At the DFT (PBE) level, SnGe2STe2 (Cm) (+1% uniaxial deformation along [010]) shows an E(ε) − E(0) of 0.472 meV atom⁻¹ and a tension-positive uniaxial stress of 0.549 GPa.
According to DFT (PBEsol), hafnium molybdenum silicide (HfMoSi) (F-43m) has a N(E) within ~0.2 eV of E_F of 0.803 states/eV per atom and a mean carrier speed at the Fermi energy of 2.392 10⁵ m/s.
At the DFT (r2SCAN) level, lutetium lanthanum ruthenium silicide (LuLaRu6Si4) (P6/mmm) (biaxially strained by -3% in the (0001) plane, cell otherwise fixed) (remark: doubtful) shows an E(ε) − E(0) of 41.55 meV atom⁻¹.
According to DFT (PBEsol), tungsten titanium oxide (WTi3O8) (C2/m) (remark: doubtful) has an atomic volume of 10.6 Å³/atom.
According to DFT (PBE), Ba2SrTi3O9 (Pmm2) (+4.5% shear strain between [100] and [001]) (remark: doubtful: the cells may differ in a second way, such as a distortion that only some of them made, so their differences needn't come from the stated change) has an electron band mass of 0.77 mₑ.
At the DFT (LDA) level, PtSiCSn (P3m1) shows a N(E) within ~0.2 eV of E_F of 0.348 states/eV per atom.
According to PBE+U, Mn3Rb2GeF12 (R-3m) has a unit cell dimension a of 7.549 Å and a cell parameter along the c axis of 19.14 Å.
According to PET-OMat-S (machine-learned potential), HfTaSiGe (Pmn21) has a G_VRH of 57.23 GPa and a Young's modulus (Voigt–Reuss–Hill average) of 150.8 GPa.